Simulation summary

When a neutral Mg vacancy in wurtzite MgO (P63mc) (48-atom cell) is calculated with PBEsol, the mean radial displacement of the defect's first coordination shell (positive outward) is 0.233 angstrom and the greatest distance moved by any host atom is 0.316 angstrom.
We ran r2SCAN on the neutral O vacancy (V_{O}) in Al₂CO (P-6m2) (32-atom supercell) and found that its mean radial displacement of the defect's first coordination shell (positive outward) is -0.032 angstrom and its greatest distance moved by any host atom is 0.060 angstrom.
We ran PBE on a neutral N vacancy (next to 2 Ti and 4 Zr) in Zr3TiN2 (Amm2) (24-atom cell) and found that its mean radial displacement of the defect's first coordination shell (positive outward) is 0.059 angstrom and its greatest distance moved by any host atom is 0.138 angstrom.
When neutral antisite Cd on the Zn sublattice (Cd_{Zn}) in ordered Cd₀.₅Zn₀.₅S (P3m1) (36-atom supercell) is calculated with PBEsol, the mean radial displacement of the defect's first coordination shell (positive outward) is 0.158 angstrom and the greatest distance moved by any host atom is 0.159 angstrom.
When the neutral N vacancy (V_{N}) (next to 3 Mo and 3 W) in ordered W₀.₂₅Mo₀.₇₅N (P-3m1) (32-atom supercell) is calculated with PBE, the mean radial displacement of the defect's first coordination shell (positive outward) is -0.015 angstrom and the greatest distance moved by any host atom is 0.069 angstrom.
When the neutral Co vacancy (V_{Co}) (site 1 of 2) in Co₃NiSi₈ (Pmmm) (24-atom supercell) is calculated with PBEsol, the mean radial displacement of the defect's first coordination shell (positive outward) is -0.069 angstrom and the greatest distance moved by any host atom is 0.110 angstrom.
When a neutral Ni-on-Rh antisite in Rh2Ni3Al10 (P4/mmm) (30-atom cell) is calculated with PBEsol, the mean radial displacement of the defect's first coordination shell (positive outward) is -0.038 angstrom and the greatest distance moved by any host atom is 0.066 angstrom.
When a neutral Sn vacancy in rock-salt SnTe (Fm-3m) (32-atom cell) is calculated with PBE, the mean radial displacement of the defect's first coordination shell (positive outward) is 0.024 angstrom and the greatest distance moved by any host atom is 0.048 angstrom.
We ran PBE on the neutral Cs vacancy (V_{Cs}) in hexagonal perovskite CsMgCl₃ (30-atom supercell) and found that its mean radial displacement of the defect's first coordination shell (positive outward) is 0.039 angstrom and its greatest distance moved by any host atom is 0.061 angstrom.
When neutral antisite Ge on the Te sublattice (Ge_{Te}) (3-fold site) in SnGe₃Se₂Te₂ (R3m) (32-atom supercell) is calculated with rev-vdW-DF2, the mean radial displacement of the defect's first coordination shell (positive outward) is -0.300 angstrom and the greatest distance moved by any host atom is 0.303 angstrom.
We ran PBE on the neutral Al vacancy (V_{Al}) (site 2 of 4) in InAl₂N₃ (Cm) (36-atom supercell) and found that its mean radial displacement of the defect's first coordination shell (positive outward) is 0.267 angstrom and its greatest distance moved by any host atom is 0.314 angstrom.
We ran PBEsol on the neutral In vacancy (V_{In}) in Ag₂InSn (P4/mmm) (32-atom supercell) and found that its mean radial displacement of the defect's first coordination shell (positive outward) is -0.087 angstrom and its greatest distance moved by any host atom is 0.224 angstrom.
When the neutral In vacancy (V_{In}) in ordered In₀.₂₅Al₀.₇₅N (P3m1) (32-atom supercell) is calculated with PBE, the mean radial displacement of the defect's first coordination shell (positive outward) is 0.087 angstrom and the greatest distance moved by any host atom is 0.214 angstrom.
We ran PBEsol on a neutral As vacancy in Al2AsSb (P3m1) (36-atom cell) and found that its mean radial displacement of the defect's first coordination shell (positive outward) is -0.407 angstrom and its greatest distance moved by any host atom is 1.201 angstrom.
When the neutral In vacancy (V_{In}) in Pt₆InSb (P4/mmm) (32-atom supercell) is calculated with PBE, the mean radial displacement of the defect's first coordination shell (positive outward) is -0.080 angstrom and the greatest distance moved by any host atom is 0.110 angstrom.
We ran PBEsol on neutral antisite Zn on the Al sublattice (Zn_{Al}) in ZnAl₂O₄ spinel (28-atom supercell) and found that its mean radial displacement of the defect's first coordination shell (positive outward) is 0.107 angstrom and its greatest distance moved by any host atom is 0.124 angstrom.